With DFT (LDA), we obtain for La2Pd4AsP3 (space group Amm2, orthorhombic) a DOS near EF (about ±0.4 eV) of 0.311 states/eV per atom and a mixing enthalpy with respect to I4/mmm LaPd2As2 and I4/mmm LaPd2P2 of 1.353 meV/atom.
With DFT-PBE, we obtain for the (0001) surface of Hg3Li (space group P63/mmc) (9.6 Å film) a vacuum work function of 3.88 eV.